Simulation summary

compound & space group & theory & result \\
\hline
AgInP2Se6 & P-31c, #163 & r2SCAN+rVV10 & shear modulus 16.3 GPa; Young's modulus 41.3 GPa; Poisson ratio 0.27; density 5.14 g/cm³; hydrostatic bulk modulus 24.7 GPa; universal anisotropy index 2.2 \\
SrPd2SnSb & P4/nmm, #129 & DFT-r2SCAN & computed band gap 0.00 eV \\